| formula | symmetry | case | functional | remark | E_vac − E_VBM [eV] |
|---|---|---|---|---|---|
| Ga3Al2N2P3(010) surface | Cm | 7.1 Å thick | PBEsol | - | 5.55 |
| ScOI | - | S_O (site 2 of 2) in a sheet, on 1 of 8 sublattice sites | rev-vdW-DF2 | doubtful | 6.06 |
| YPSe4 | - | Sb substituting for P in a sheet, 1 in 6 | r2SCAN | - | 6.31 |
| Cd4ZnS4Se(11-20) surface | R3m | 4.1 Å thick | r2SCAN | - | 6.19 |
| W4MoS7Se3 | Cm | nanosheet, 2 layers thick | HSE06+D3(BJ) | doubtful | 5.78 |
| BAs | - | (110)-oriented film, ~12 Å thick | WC | - | 5.13 |
| YVO3 | Pnma | (001) surface, 10.4 Å film | HSE06 | - | 4.49 |
| CdCN2(110) surface | I-42d | 10.3 Å thick | PBEsol | - | 6.00 |
| MgPSe3 | R-3 | nanosheet, 3 layers thick | rVV10 | - | 6.05 |
| CsRbPb2Bi2(010) surface | Imm2 | 14.0 Å thick | r2SCAN | - | 3.63 |
| ZnMoF6(11-20) surface | R-3 | 13.0 Å thick | HSE06 | - | 7.27 |
| Ca2MoO5(100) surface | C2 | 12.9 Å thick | r2SCAN | - | 5.63 |
| CsPbTlBr6(11-20) surface | P312 | 7.5 Å thick | HSEsol+SOC | - | 7.30 |
| SrAg2Te2 | P-3m1 | (10-11) surface, 3.5 Å film | PBEsol | - | 4.08 |
| MgLa2P2 | P4/mbm | (101) surface, 10.6 Å film | PBEsol | - | 2.68 |
| Ge(100) surface | P43212 | 8.9-Å-thick slab passivated with hydrogen | HSE06 | - | 5.27 |